Compound  Symmetry  Functional  Calculated band-gap energy [eV]
ordered Mg0.75Hg0.25S  P-43m, #215  HSE06  3.0